DFT (r2SCAN) predicts that one Cl atom captured by the Hf monovacancy in HfB2 (space group No. 191) (Cl with 4 B and 2 Hf neighbors) has a shortest Cl-B distance of 1.96 Å, a shortest Cl-Hf distance of 2.46 Å and a distance of Cl from the nearest ideal Hf site (a vacated one) of 0.84 Å.